At the r²SCAN level, La₃Ba₂Si₇ in P6̄2m, No. 189 shows a number of electrons in occupied 5p states per Ba atom of 5.9, an occupied Ba 5p band center relative to the Fermi level of -13.69 eV, a number of electrons in occupied 5d states per La atom of 2.3, an occupied La 5d band center relative to the Fermi level of -2.35 eV, a number of electrons in occupied 4f states per La atom of 0.2 and an occupied La 4f band center relative to the Fermi level of -1.76 eV.
According to r²SCAN, AlGaPdSr in R3m, No. 160 has a principal component of the electric field gradient at the aluminum site of 3.18 ×10²¹ V/m², an Al quadrupolar asymmetry parameter ηQ of 0.00, an Al quadrupolar coupling magnitude of 11.3 MHz and an Al NQR frequency ν_NQR (highest line) of 3.38 MHz.
According to r²SCAN, AgRhY₂C in P4/mmm, No. 123 has a principal component of the electric field gradient at the yttrium site of -15.0 ×10²¹ V/m², an Y quadrupolar asymmetry parameter ηQ of 0.41, a principal component of the electric field gradient at the rhodium site of -19.2 ×10²¹ V/m², a Rh quadrupolar asymmetry parameter ηQ of 0.00, a principal component of the electric field gradient at the silver site of -3.66 ×10²¹ V/m² and an Ag quadrupolar asymmetry parameter ηQ of 0.00.
According to r²SCAN+rVV10, UAg₂Ca₂S₆ in C2/m, No. 12 has a minimum Ag–S interatomic distance of 2.48 Å, a minimum U–S interatomic distance of 2.56 Å and a minimum Ca–S interatomic distance of 2.80 Å.
At the HSE06 level, CsInSnI4 in I4mm shows a calculated energy gap of 1.22 eV.
According to r²SCAN, Pd₉Ni₂Cr in P4/mmm, No. 123 has a maximum spin moment within an atomic sphere of 3.33 μB.
According to r²SCAN, ZnAuTa in P4/nmm, No. 129 has an ε2^inter(0.5 eV) of 39, an ε2^inter(0.75 eV) of 34, an ε2^inter(1 eV) of 26, an ε2^inter(1.25 eV) of 21, an ε2^inter(1.5 eV) of 29 and an ε2^inter(2 eV) of 23.
According to r²SCAN, GaNi₆Nb in P4/mmm, No. 123 has a heat of formation of -0.30 eV per atom.